Relaxed structures from a DFT study of C on Si's site near the interface of pseudomorphic Si0.75Ge0.25 on Si(001)

They can include metastable forms and reference structures, such as a clean host or a free molecule. Learned potentials proposed many of the starting structures, and made any amorphous part.

A periodic cell (CGe30Si209, charge -2), relaxed in r2SCAN:
240
Lattice="12.174 0 0 0 12.174 0 0 0 32.9198" pbc="T T T"
Si 7.914 0.601 0.687
Si 11.562 1.857 0.691
Si 3.037 3.036 0.709
Si 6.679 4.289 0.689
Ge 10.342 5.477 0.715
Si 1.828 6.687 0.71
Si 5.47 7.929 0.707
Ge 9.119 9.137 0.713
Ge 0.627 10.311 0.691
Si 4.269 11.569 0.715
Ge 0.011 0.028 2.091
Si 3.658 1.219 2.084
Ge 7.309 2.446 2.086
Si 10.968 3.635 2.11
Si 2.406 4.852 2.065
Si 6.105 6.111 2.059
Si 9.747 7.312 2.125
Si 1.228 8.482 2.114
Si 4.855 9.741 2.092
Si 8.47 10.98 2.093
Ge 4.248 5.499 3.445
Si 7.909 6.713 3.447
Si 1.863 0.614 3.474
Si 5.468 1.801 3.468
Si 9.162 3.033 3.484
Si 0.603 4.278 3.467
Si 11.578 7.897 3.485
Si 3.038 9.139 3.475
Si 6.669 10.355 3.471
Ge 10.305 11.571 3.505
Si 7.294 8.518 4.805
Si 10.971 9.712 4.84
Si 2.465 10.977 4.835
Si 6.086 0.006 4.851
Si 9.719 1.247 4.904
Ge 1.209 2.436 4.88
Ge 4.869 3.628 4.888
Ge 8.53 4.88 4.866
Si 0.001 6.078 4.867
Si 3.61 7.32 4.852
Si 7.887 0.643 6.239
Si 1.821 6.683 6.238
Ge 5.478 7.883 6.223
Ge 9.135 9.085 6.221
Ge 0.619 10.371 6.237
Si 4.26 11.618 6.217
Si 11.533 1.831 6.286
Si 3.032 3.049 6.3
Si 6.705 4.254 6.282
Si 10.38 5.467 6.269
Si 3.658 1.226 7.642
Si 7.303 2.44 7.642
Si 2.426 4.876 7.641
Si 6.076 6.049 7.649
Si 9.719 7.25 7.638
Si 1.208 8.499 7.597
Ge 4.882 9.787 7.617
Ge 8.54 10.982 7.638
Si -0.001 0.032 7.661
Si 10.954 3.652 7.661
Si 1.833 0.633 9.012
Si 5.48 1.853 9.009
Si 9.122 3.034 9.025
Si 0.613 4.266 9.023
Si 4.256 5.437 9.015
Si 7.902 6.651 8.997
Ge 11.555 7.918 9.019
Ge 3.004 9.144 9.017
Si 6.71 10.356 9.023
Si 10.379 11.586 9.051
Ge 6.128 0.025 10.409
Si 9.739 1.224 10.405
Si 1.252 2.454 10.389
Si 4.857 3.636 10.42
Si 8.474 4.846 10.385
Si 0.023 6.077 10.403
Ge 3.654 7.267 10.429
Ge 7.312 8.504 10.4
Si 10.954 9.765 10.431
Si 2.379 10.986 10.394
Si 7.967 0.622 11.827
Ge 11.598 1.814 11.795
Si 3.035 3.041 11.809
Si 6.673 4.263 11.791
Ge 10.317 5.51 11.756
Si 1.804 6.674 11.816
Si 5.493 7.873 11.816
Si 9.139 9.162 11.799
Si 0.61 10.343 11.792
Ge 4.222 11.579 11.785
Si 3.598 1.214 13.199
Si 7.321 2.454 13.151
Ge 10.967 3.689 13.229
Si 2.441 4.869 13.182
Si 6.065 6.07 13.202
Si 9.691 7.336 13.156
Si 1.238 8.525 13.15
Ge 4.882 9.712 13.199
Si 8.559 10.961 13.199
Si 0.016 12.132 13.195
Ge 5.471 1.839 14.548
Si 7.9 6.7 14.539
Ge 11.547 7.939 14.528
Si 1.812 0.534 14.587
Si 9.096 3.067 14.56
Si 0.663 4.298 14.591
Si 4.22 5.508 14.589
Si 3.025 9.112 14.572
Si 6.736 10.361 14.563
Si 10.397 11.527 14.582
Ge 9.724 1.208 15.926
Ge 1.228 2.418 15.938
Si 4.862 3.695 15.939
Si 8.515 4.886 15.919
Si 7.312 8.523 15.909
Si 6.081 12.155 15.933
Ge 0.052 6.136 16.014
Si 3.595 7.336 15.991
Si 11.008 9.728 16.007
Si 2.4 10.879 15.989
Si 7.878 0.588 17.311
Si 11.579 1.76 17.326
Si 3.051 3.123 17.312
Si 6.698 4.285 17.286
Si 10.338 5.444 17.298
Si 5.478 7.938 17.266
Si 9.133 9.112 17.278
Si 4.24 11.578 17.276
Si 1.775 6.972 17.506
Si 0.693 10.088 17.482
Si 3.635 1.249 18.641
Si 7.297 2.442 18.642
Si 6.122 6.124 18.639
Si 9.846 7.321 18.634
C 1.224 8.529 18.647
Si 4.762 9.721 18.628
Si 8.479 10.921 18.649
Si 10.972 3.616 18.659
Si 2.427 4.978 18.667
Si 0.015 12.065 18.66
Si 11.834 8.004 19.802
Si 2.782 9.05 19.806
Si 1.812 0.61 20.001
Si 5.472 1.829 20.001
Si 9.13 3.039 20.004
Si 0.625 4.269 20.007
Si 4.29 5.497 20.007
Si 7.98 6.724 19.991
Si 6.624 10.321 19.995
Si 10.323 11.548 20.004
Si 8.531 4.88 21.349
Si 0.042 6.153 21.284
Si 3.593 7.34 21.288
Si 11.014 9.706 21.287
Si 2.394 10.899 21.284
Si 6.076 12.165 21.35
Si 9.732 1.21 21.358
Si 1.217 2.437 21.36
Si 4.873 3.657 21.358
Si 7.302 8.521 21.351
Si 7.906 0.601 22.711
Si 11.561 1.832 22.713
Si 3.045 3.043 22.714
Si 6.702 4.267 22.71
Si 10.375 5.526 22.662
Si 1.832 6.695 22.708
Si 5.442 7.931 22.668
Si 9.164 9.117 22.667
Si 0.601 10.357 22.705
Si 4.233 11.524 22.665
Si 3.639 1.19 24.043
Si 10.966 3.685 24.042
Si 6.061 6.1 24.045
Si 8.544 10.943 24.048
Si 12.171 0.005 24.072
Si 7.304 2.434 24.066
Si 2.433 4.87 24.072
Si 9.74 7.31 24.06
Si 1.216 8.525 24.063
Si 4.867 9.737 24.06
Si 1.825 0.61 25.43
Si 5.47 1.811 25.412
Si 9.137 3.061 25.412
Si 0.607 4.268 25.431
Si 4.258 5.479 25.429
Si 7.9 6.704 25.409
Si 11.564 7.919 25.428
Si 3.042 9.133 25.427
Si 6.706 10.342 25.411
Si 10.348 11.57 25.432
Si 9.741 1.231 26.784
Si 1.216 2.439 26.792
Si 4.864 3.641 26.779
Si 8.509 4.875 26.779
Si 12.169 6.093 26.794
Si 3.649 7.306 26.79
Si 7.304 8.522 26.785
Si 10.957 9.743 26.794
Si 2.436 10.959 26.792
Si 6.092 12.167 26.78
Si 7.912 0.616 28.145
Si 6.688 4.255 28.146
Si 10.337 5.48 28.148
Si 5.478 7.913 28.148
Si 11.566 1.833 28.156
Si 3.044 3.048 28.153
Si 1.824 6.701 28.156
Si 9.128 9.135 28.153
Si 0.611 10.352 28.156
Si 4.264 11.567 28.152
Si 0.003 0.005 29.518
Si 3.653 1.221 29.518
Si 7.297 2.433 29.517
Si 10.951 3.658 29.522
Si 2.435 4.875 29.517
Si 6.076 6.082 29.512
Si 9.73 7.303 29.514
Si 1.219 8.527 29.521
Si 4.872 9.737 29.512
Si 8.521 10.965 29.515
Si 1.829 0.613 30.885
Si 5.474 1.83 30.892
Si 9.122 3.042 30.883
Si 0.612 4.268 30.882
Si 4.255 5.483 30.89
Si 7.899 6.697 30.874
Si 11.561 7.91 30.872
Si 3.053 9.129 30.883
Si 6.692 10.355 30.878
Si 10.35 11.576 30.878
Si 1.218 2.44 32.249
Si 8.493 4.868 32.233
Si 0.017 6.098 32.242
Si 7.273 8.517 32.235
Si 10.951 9.737 32.216
Si 2.471 10.963 32.237
Si 6.085 -0.001 32.254
Si 9.74 1.221 32.254
Si 4.856 3.655 32.258
Si 3.648 7.306 32.263

A periodic cell (CGe30Si209, charge -1, net moment 1 μB), relaxed in r2SCAN:
240
Lattice="12.174 0 0 0 12.174 0 0 0 32.9198" pbc="T T T"
Si 7.914 0.6 0.688
Si 11.562 1.855 0.691
Si 3.037 3.034 0.709
Si 6.679 4.288 0.69
Ge 10.342 5.476 0.715
Si 1.828 6.686 0.709
Si 5.47 7.928 0.706
Ge 9.119 9.135 0.713
Ge 0.627 10.31 0.691
Si 4.269 11.567 0.715
Ge 0.011 0.027 2.092
Si 3.658 1.218 2.084
Ge 7.309 2.445 2.087
Si 10.968 3.633 2.11
Si 2.406 4.851 2.065
Si 6.106 6.11 2.059
Si 9.749 7.31 2.124
Si 1.229 8.481 2.113
Si 4.856 9.74 2.092
Si 8.471 10.979 2.092
Ge 4.249 5.498 3.446
Si 7.91 6.712 3.447
Si 1.862 0.613 3.475
Si 5.468 1.8 3.469
Si 9.162 3.032 3.485
Si 0.603 4.276 3.467
Si 11.579 7.896 3.485
Si 3.039 9.138 3.474
Si 6.669 10.354 3.471
Ge 10.305 11.57 3.505
Si 7.295 8.518 4.806
Si 10.972 9.712 4.84
Si 2.465 10.976 4.836
Si 6.087 0.005 4.852
Si 9.719 1.246 4.905
Ge 1.209 2.436 4.881
Ge 4.869 3.628 4.888
Ge 8.531 4.879 4.866
Si 0.003 6.078 4.867
Si 3.611 7.32 4.852
Si 7.887 0.643 6.24
Si 1.822 6.683 6.239
Ge 5.478 7.883 6.223
Ge 9.135 9.086 6.221
Ge 0.619 10.371 6.237
Si 4.26 11.618 6.217
Si 11.533 1.83 6.287
Si 3.032 3.049 6.3
Si 6.706 4.254 6.28
Si 10.381 5.467 6.268
Si 3.659 1.226 7.643
Si 7.303 2.441 7.642
Si 2.427 4.877 7.641
Si 6.077 6.05 7.648
Si 9.72 7.251 7.637
Si 1.208 8.5 7.598
Ge 4.882 9.787 7.617
Ge 8.54 10.982 7.638
Si 0 0.032 7.661
Si 10.954 3.653 7.661
Si 1.833 0.634 9.013
Si 5.48 1.854 9.01
Si 9.121 3.035 9.026
Si 0.613 4.267 9.023
Si 4.257 5.438 9.015
Si 7.903 6.652 8.997
Ge 11.555 7.919 9.019
Ge 3.005 9.145 9.017
Si 6.71 10.357 9.023
Si 10.379 11.587 9.05
Ge 6.128 0.026 10.409
Si 9.74 1.225 10.406
Si 1.252 2.455 10.39
Si 4.857 3.637 10.419
Si 8.474 4.848 10.386
Si 0.023 6.079 10.404
Ge 3.655 7.268 10.428
Ge 7.313 8.505 10.4
Si 10.955 9.766 10.431
Si 2.379 10.987 10.394
Si 7.967 0.624 11.828
Ge 11.598 1.815 11.795
Si 3.035 3.043 11.808
Si 6.672 4.266 11.792
Ge 10.318 5.511 11.756
Si 1.805 6.676 11.816
Si 5.494 7.875 11.815
Si 9.139 9.164 11.799
Si 0.61 10.345 11.792
Ge 4.222 11.581 11.785
Si 3.598 1.216 13.199
Si 7.321 2.456 13.151
Ge 10.967 3.69 13.228
Si 2.441 4.871 13.182
Si 6.064 6.074 13.203
Si 9.692 7.337 13.156
Si 1.238 8.527 13.151
Ge 4.882 9.715 13.199
Si 8.559 10.962 13.2
Si 0.015 12.134 13.195
Ge 5.471 1.84 14.548
Si 7.9 6.701 14.54
Ge 11.547 7.94 14.528
Si 1.811 0.537 14.587
Si 9.096 3.069 14.559
Si 0.662 4.299 14.59
Si 4.219 5.509 14.59
Si 3.024 9.114 14.572
Si 6.735 10.363 14.564
Si 10.398 11.528 14.584
Ge 9.724 1.211 15.926
Ge 1.228 2.42 15.938
Si 4.863 3.696 15.939
Si 8.515 4.888 15.918
Si 7.312 8.525 15.909
Si 6.081 12.158 15.933
Ge 0.051 6.137 16.013
Si 3.594 7.339 15.992
Si 11.008 9.728 16.008
Si 2.4 10.881 15.988
Si 7.878 0.589 17.31
Si 11.579 1.762 17.325
Si 3.051 3.123 17.311
Si 6.698 4.285 17.286
Si 10.338 5.446 17.297
Si 5.478 7.938 17.267
Si 9.133 9.114 17.279
Si 4.24 11.579 17.276
Si 1.773 6.972 17.506
Si 0.693 10.089 17.481
Si 3.635 1.25 18.641
Si 7.296 2.443 18.642
Si 6.122 6.124 18.64
Si 9.845 7.322 18.634
C 1.223 8.53 18.647
Si 4.763 9.722 18.629
Si 8.479 10.923 18.65
Si 10.972 3.618 18.659
Si 2.426 4.978 18.667
Si 0.014 12.068 18.66
Si 11.833 8.003 19.801
Si 2.781 9.051 19.806
Si 1.812 0.61 20.001
Si 5.471 1.829 20.001
Si 9.129 3.04 20.004
Si 0.624 4.269 20.006
Si 4.289 5.497 20.007
Si 7.979 6.724 19.992
Si 6.624 10.322 19.995
Si 10.322 11.55 20.003
Si 8.53 4.881 21.349
Si 0.042 6.153 21.284
Si 3.591 7.339 21.287
Si 11.015 9.707 21.285
Si 2.394 10.901 21.284
Si 6.075 12.166 21.35
Si 9.732 1.211 21.358
Si 1.216 2.437 21.36
Si 4.873 3.657 21.359
Si 7.301 8.522 21.35
Si 7.906 0.601 22.711
Si 11.561 1.832 22.713
Si 3.044 3.043 22.714
Si 6.701 4.267 22.71
Si 10.374 5.525 22.662
Si 1.832 6.695 22.708
Si 5.441 7.931 22.667
Si 9.165 9.115 22.666
Si 0.602 10.356 22.705
Si 4.233 11.524 22.666
Si 3.639 1.19 24.043
Si 10.965 3.684 24.042
Si 6.06 6.1 24.044
Si 8.545 10.943 24.047
Si 12.171 0.005 24.072
Si 7.304 2.433 24.067
Si 2.433 4.869 24.073
Si 9.74 7.309 24.06
Si 1.215 8.525 24.064
Si 4.866 9.736 24.06
Si 1.825 0.609 25.43
Si 5.47 1.81 25.411
Si 9.136 3.06 25.412
Si 0.606 4.267 25.431
Si 4.258 5.478 25.429
Si 7.899 6.703 25.408
Si 11.564 7.918 25.429
Si 3.042 9.131 25.428
Si 6.707 10.34 25.41
Si 10.348 11.569 25.432
Si 9.742 1.23 26.784
Si 1.216 2.438 26.792
Si 4.864 3.64 26.779
Si 8.509 4.874 26.778
Si 12.169 6.091 26.795
Si 3.648 7.305 26.79
Si 7.305 8.521 26.785
Si 10.957 9.742 26.795
Si 2.436 10.957 26.792
Si 6.092 12.166 26.779
Si 7.912 0.614 28.145
Si 6.688 4.254 28.146
Si 10.336 5.479 28.148
Si 5.478 7.911 28.148
Si 11.566 1.831 28.156
Si 3.044 3.046 28.153
Si 1.824 6.7 28.156
Si 9.128 9.133 28.154
Si 0.611 10.35 28.156
Si 4.265 11.565 28.151
Si 0.003 0.003 29.518
Si 3.654 1.22 29.518
Si 7.297 2.432 29.518
Si 10.951 3.656 29.522
Si 2.435 4.873 29.517
Si 6.076 6.08 29.511
Si 9.73 7.302 29.514
Si 1.219 8.526 29.521
Si 4.872 9.735 29.511
Si 8.521 10.964 29.515
Si 1.829 0.611 30.884
Si 5.474 1.829 30.892
Si 9.122 3.04 30.883
Si 0.612 4.266 30.882
Si 4.255 5.481 30.89
Si 7.899 6.695 30.874
Si 11.561 7.908 30.872
Si 3.053 9.127 30.883
Si 6.692 10.353 30.878
Si 10.35 11.574 30.878
Si 1.218 2.438 32.249
Si 8.494 4.866 32.234
Si 0.017 6.097 32.242
Si 7.274 8.516 32.236
Si 10.951 9.736 32.217
Si 2.472 10.962 32.237
Si 9.741 1.219 32.255
Si 4.856 3.654 32.259
Si 3.649 7.305 32.263
Si 6.085 12.172 32.254

A periodic cell (CGe30Si209), relaxed in r2SCAN:
240
Lattice="12.174 0 0 0 12.174 0 0 0 32.9198" pbc="T T T"
Si 7.913 0.599 0.686
Si 11.562 1.853 0.69
Si 3.036 3.033 0.707
Si 6.679 4.286 0.688
Ge 10.342 5.474 0.713
Si 1.828 6.684 0.707
Si 5.469 7.926 0.704
Ge 9.119 9.134 0.712
Ge 0.627 10.309 0.689
Si 4.268 11.566 0.713
Ge 0.01 0.025 2.09
Si 3.657 1.216 2.083
Ge 7.308 2.443 2.085
Si 10.967 3.632 2.107
Si 2.406 4.85 2.064
Si 6.105 6.109 2.058
Si 9.749 7.308 2.121
Si 1.228 8.48 2.11
Si 4.856 9.739 2.089
Si 8.47 10.977 2.09
Ge 4.248 5.496 3.444
Si 7.91 6.71 3.445
Si 1.861 0.61 3.473
Si 5.467 1.798 3.467
Si 9.161 3.029 3.483
Si 0.602 4.274 3.466
Si 11.578 7.895 3.482
Si 3.038 9.136 3.472
Si 6.668 10.352 3.469
Ge 10.304 11.568 3.502
Si 7.293 8.516 4.804
Si 10.971 9.71 4.838
Si 2.464 10.974 4.834
Si 6.086 0.003 4.85
Si 9.718 1.244 4.903
Ge 1.208 2.434 4.88
Ge 4.868 3.626 4.886
Ge 8.53 4.877 4.864
Si 0.002 6.076 4.865
Si 3.611 7.318 4.85
Si 7.885 0.641 6.238
Si 1.821 6.681 6.237
Ge 5.477 7.881 6.22
Ge 9.133 9.084 6.219
Ge 0.617 10.368 6.235
Si 4.259 11.615 6.215
Si 11.531 1.827 6.285
Si 3.031 3.047 6.298
Si 6.705 4.252 6.277
Si 10.38 5.465 6.265
Si 3.658 1.223 7.641
Si 7.301 2.439 7.641
Si 2.426 4.875 7.64
Si 6.076 6.049 7.646
Si 9.72 7.249 7.634
Si 1.207 8.499 7.596
Ge 4.881 9.785 7.615
Ge 8.539 10.98 7.635
Si 12.172 0.03 7.659
Si 10.952 3.652 7.66
Si 1.831 0.631 9.011
Si 5.479 1.85 9.009
Si 9.119 3.033 9.025
Si 0.611 4.264 9.022
Si 4.256 5.436 9.013
Si 7.902 6.649 8.995
Ge 11.553 7.917 9.017
Ge 3.004 9.142 9.015
Si 6.708 10.354 9.02
Si 10.377 11.583 9.048
Ge 6.127 0.022 10.408
Si 9.738 1.222 10.404
Si 1.25 2.453 10.388
Si 4.856 3.635 10.417
Si 8.473 4.847 10.385
Si 0.021 6.077 10.402
Ge 3.654 7.266 10.425
Ge 7.312 8.503 10.397
Si 10.954 9.763 10.428
Si 2.378 10.984 10.392
Si 7.966 0.62 11.826
Ge 11.595 1.812 11.792
Si 3.034 3.039 11.805
Si 6.669 4.263 11.791
Ge 10.317 5.508 11.754
Si 1.804 6.673 11.813
Si 5.493 7.873 11.812
Si 9.138 9.161 11.797
Si 0.608 10.342 11.79
Ge 4.221 11.578 11.782
Si 7.319 2.453 13.148
Si 1.236 8.524 13.149
Si 3.597 1.213 13.197
Ge 10.967 3.688 13.225
Si 2.44 4.868 13.179
Si 6.062 6.073 13.202
Si 9.691 7.335 13.154
Ge 4.881 9.713 13.196
Si 8.559 10.959 13.2
Si 0.014 12.132 13.193
Ge 5.47 1.837 14.545
Si 7.898 6.699 14.539
Ge 11.546 7.937 14.526
Si 1.809 0.536 14.584
Si 9.095 3.066 14.557
Si 0.661 4.296 14.588
Si 4.216 5.507 14.59
Si 3.023 9.112 14.569
Si 6.733 10.36 14.562
Si 10.397 11.526 14.583
Ge 9.723 1.208 15.925
Ge 1.227 2.418 15.936
Si 4.862 3.693 15.936
Si 8.514 4.885 15.916
Si 7.311 8.523 15.908
Si 6.079 12.156 15.93
Ge 0.049 6.134 16.01
Si 3.592 7.338 15.99
Si 11.008 9.725 16.006
Si 2.4 10.88 15.985
Si 7.876 0.587 17.308
Si 11.577 1.76 17.322
Si 3.05 3.12 17.308
Si 6.697 4.282 17.284
Si 10.337 5.443 17.295
Si 5.477 7.935 17.265
Si 9.131 9.112 17.277
Si 4.239 11.577 17.273
Si 1.769 6.968 17.503
Si 0.693 10.087 17.479
Si 3.634 1.249 18.64
Si 7.295 2.441 18.64
Si 6.121 6.122 18.639
Si 9.843 7.32 18.631
C 1.223 8.528 18.645
Si 4.764 9.721 18.628
Si 8.479 10.923 18.648
Si 10.971 3.616 18.657
Si 2.425 4.976 18.664
Si 0.014 12.067 18.658
Si 11.832 7.999 19.798
Si 2.781 9.05 19.804
Si 1.811 0.609 19.999
Si 5.47 1.827 19.999
Si 9.128 3.038 20.002
Si 0.623 4.267 20.004
Si 4.288 5.494 20.005
Si 7.977 6.722 19.99
Si 6.624 10.321 19.994
Si 10.322 11.549 20
Si 8.529 4.879 21.347
Si 0.041 6.151 21.283
Si 3.59 7.337 21.285
Si 7.301 8.521 21.348
Si 11.016 9.707 21.281
Si 2.395 10.9 21.283
Si 6.075 12.165 21.348
Si 9.731 1.21 21.356
Si 1.216 2.436 21.358
Si 4.872 3.656 21.357
Si 7.906 0.599 22.709
Si 11.56 1.831 22.711
Si 3.043 3.041 22.712
Si 6.7 4.266 22.708
Si 10.373 5.524 22.661
Si 1.831 6.694 22.706
Si 5.439 7.929 22.665
Si 9.166 9.113 22.662
Si 0.602 10.354 22.703
Si 4.233 11.523 22.664
Si 3.639 1.189 24.041
Si 10.965 3.683 24.041
Si 6.059 6.099 24.042
Si 8.547 10.942 24.043
Si 12.171 0.004 24.07
Si 7.304 2.433 24.065
Si 2.433 4.868 24.071
Si 9.74 7.308 24.058
Si 1.215 8.524 24.062
Si 4.866 9.735 24.059
Si 1.824 0.608 25.428
Si 5.47 1.809 25.409
Si 9.136 3.058 25.41
Si 0.605 4.266 25.429
Si 4.257 5.477 25.427
Si 7.899 6.702 25.405
Si 11.563 7.917 25.427
Si 3.042 9.13 25.426
Si 6.708 10.338 25.406
Si 10.348 11.567 25.43
Si 9.742 1.23 26.783
Si 1.216 2.438 26.79
Si 4.864 3.64 26.777
Si 8.509 4.874 26.776
Si 12.168 6.091 26.793
Si 3.648 7.304 26.788
Si 7.305 8.52 26.783
Si 10.957 9.742 26.793
Si 2.436 10.957 26.79
Si 6.093 12.165 26.776
Si 7.911 0.613 28.143
Si 6.687 4.253 28.144
Si 10.335 5.478 28.147
Si 5.478 7.91 28.145
Si 4.265 11.563 28.148
Si 11.566 1.83 28.155
Si 3.043 3.045 28.151
Si 1.824 6.699 28.154
Si 9.128 9.132 28.152
Si 0.611 10.349 28.154
Si 0.003 0.002 29.516
Si 3.654 1.219 29.516
Si 7.297 2.432 29.516
Si 10.951 3.656 29.52
Si 2.435 4.872 29.515
Si 6.076 6.08 29.509
Si 9.73 7.301 29.513
Si 1.219 8.525 29.519
Si 4.873 9.735 29.509
Si 8.52 10.963 29.513
Si 1.829 0.609 30.882
Si 5.473 1.827 30.89
Si 9.122 3.039 30.881
Si 0.611 4.265 30.88
Si 4.255 5.48 30.888
Si 7.899 6.694 30.872
Si 11.561 7.907 30.869
Si 3.053 9.126 30.88
Si 6.692 10.351 30.877
Si 10.35 11.573 30.876
Si 1.218 2.437 32.247
Si 8.494 4.866 32.232
Si 0.017 6.096 32.241
Si 7.274 8.515 32.234
Si 10.95 9.735 32.216
Si 2.471 10.961 32.235
Si 9.74 1.218 32.253
Si 4.856 3.654 32.257
Si 3.649 7.304 32.261
Si 6.085 12.171 32.252
